Computed values

compound, theory, result
Mo Σ13(510) CSL boundary, "r²SCAN (VASP, on a learned potential's structure, cutoff ev: 450, mesh ang: 45, semicore: True)", boundary energy 1.965 J/m²
copper sigma-11 (332) grain boundary, r2SCAN, boundary energy 0.789 J/m²; excess volume 0.243 Å; specific resistance 0.184 fΩ m²
a (11-21) grain boundary in Ru, "LDA (VASP, on a learned potential's structure, mesh ang: 45)", boundary energy 1.09 J/m²